Simulation summary

r2SCAN meta-GGA gives Ag2SrS2 in P-3m1, trigonal a conduction-band effective mass of 0.19 m₀. r2SCAN meta-GGA gives Pd2AuIn in P42/mmc a volume of 17 Å³ per atom. r2SCAN meta-GGA gives MoRu in Pm-3m a net spin moment of 0.6 μB per atom. r2SCAN meta-GGA gives ordered CoAl0.5In0.5O4 in P-1, triclinic (spins ferromagnetic) a mean density of states in a window of roughly ±0.4 eV centred on E_F of 0.347 states/eV per atom, a near-E_F spin polarization of -96.59 % and a max. atomic spin moment m_s of 0.867 μB. SevenNet-l3i5 (machine-learned potential) gives AgMn2Hf3 in P4/mmm, tetragonal a ΔH_f of -0.2 eV per atom. DFT (PBEsol) gives GaLaN2 in P3_121, trigonal (-3.6% uniaxial strain along [0001]) a volume of 15 Å³ per atom. r2SCAN meta-GGA gives V2CaO4 in Fd-3m, cubic a ΔH_f of -2.8 eV per atom. HSE06+D3 gives C2N2 in Pbca, orthorhombic (at 0.5 GPa) a volume of 16 Å³ per atom. r2SCAN meta-GGA gives Zr6GeBi2 in P-62m, hexagonal (P-62m order with 50% unlike pairs) a unit-cell parameter a of 7.682 Å, a c-axis lattice parameter of 3.996 Å, a ρ of 8.439 g/cm^3 and a nearest-neighbor distance averaged over all atoms of 2.873 Å. PET-OMat-S (machine-learned potential) predicts that Hg2Pb3MgTe6 in C2, monoclinic (remark: without LO-TO splitting) has a top zone-centre optical mode of 212 cm^-1. DFT (PBEsol) gives NaBiS2 in R3m a conduction-band effective mass of 0.22 m₀. HSE06 hybrid DFT gives ordered IrAsTe0.75Se0.25 in R3, rhombohedral a calculated energy band gap of 1.6 eV. PET-OMAD-S+D3(BJ) (machine-learned potential) gives HfSeS4 in P2/m, monoclinic a G_VRH of 28.85 GPa, a Young's modulus (Voigt–Reuss–Hill average) of 71.58 GPa and a polycrystalline Poisson's ratio ν (Hill average) of 0.240. HISS predicts that Zn2WTi5 in I4/mmm, tetragonal has a volume of 16 Å³ per atom. PET-OMat-S (machine-learned potential) gives PbNiLuLi in F-43m, cubic a ΔH_f of -0.4 eV per atom. r²SCAN+rVV10 gives Ni2MnRhSe8 in C2/m, monoclinic (remark: not the ground state) a volume of 19 Å³ per atom. DFT (PBEsol) predicts that Al2In4Sb3As3 in P3m1, trigonal has an optical reflectivity at a wavelength of 589 nm of 43.10 %, a real part of the complex refractive index at 589 nm of 4.600, an optical extinction coefficient at a wavelength of 589 nm of 0.989, a real part of the complex refractive index at 193 nm of 0.862 and an optical extinction coefficient at a wavelength of 193 nm of 2.203. r2SCAN meta-GGA predicts that CoFeRu4Sc6 in P4/mmm, tetragonal (+3% uniaxial strain along [100], other dimensions held) (remark: doubtful) has an energy difference ΔE with respect to the unstrained lattice of 7.852 meV/atom and a uniaxial stress σ (positive in tension) of 5.402 GPa. EAM (force field) predicts that Cu2Pt9Ti in I4/mmm, tetragonal (I4/mmm order with 56% unlike pairs) has a volume of 14 Å³ per atom. MGGAC gives Hg3Cd3SSe5 in P3m1 a calculated minimum direct energy gap of 0.778 eV. MS-PBEl predicts that Nb7Ge in Pm-3, cubic has a volume of 18 Å³ per atom. r2SCAN meta-GGA predicts that FeLa2LiO6 in R-3, rhombohedral (-1% biaxial strain in the (11-20) plane) (remark: not the ground state; doubtful) has a direction-averaged hole mass m_h (harmonic mean) of 1.374 m₀. r2SCAN meta-GGA predicts that In2Co3 in P4/mmm, tetragonal (remark: doubtful: two programs disagree under PBEsol) has a ρ of 9.412 g/cm^3. OFR2 predicts that Au2PtTi3 in P4/mmm, tetragonal has a net spin moment of 0.4 μB per atom. HSE06 hybrid DFT predicts that ordered CuAl0.25Ga0.75O2 in P1, triclinic has a calculated energy band gap of 1.5 eV. DFT (PBEsol) gives Mg2ScSbO6 in R3 a Debye temperature from elastic constants of 659.6 K. r2SCAN meta-GGA gives Zr3Co4Si4 in Immm (-0.8% biaxial strain in the (001) plane) a mean density of states in a window of roughly ±0.4 eV centred on E_F of 0.640 states/eV per atom, an energy difference ΔE with respect to the unstrained lattice of 2.161 meV/atom and an average in-plane stress (tensile positive) of -3.163 GPa. rev-vdW-DF2 predicts that Pt2SnHfTe8 in C2/m, monoclinic has a ΔH_f of -0.4 eV per atom. TASK predicts that ordered Cd0.5Zn0.5GeAs2 in I-4, tetragonal has a calculated energy band gap of 0.7 eV. r2SCAN meta-GGA predicts that SnMn8 in I4/mmm, tetragonal has an elastic tensor component C33 of 342.2 GPa, an elastic tensor component C44 of 169.9 GPa, a polycrystalline Poisson's ratio ν (Hill average) of 0.300, a longitudinal sound velocity v_l (polycrystalline) of 6.688 km/s, a speed of sound (shear waves, polycrystal) of 3.575 km/s and a Debye temperature from elastic constants of 525.9 K. AM05 predicts that ZnPt4Fe in P4/mmm, tetragonal (-1.5% biaxial strain in the (001) plane) has a net spin moment of 0.6 μB per atom. HSE06 hybrid DFT predicts that CoMn2Ge in P4/mmm, tetragonal (+1.5% biaxial strain in the (001) plane) (remark: doubtful: it relaxed to a cell whose proportions differ from the given one's by over 8%) has a volume of 15 Å³ per atom.